{"compound": "NbTaLi₂O₆", "space_group": "#146", "method": "DFT (PBE)", "remark": "doubtful: it includes the strain energy of another functional's geometry", "mixing enthalpy with respect to R3c LiNbO₃ and R3c LiTaO₃ [meV/atom]": 2.070}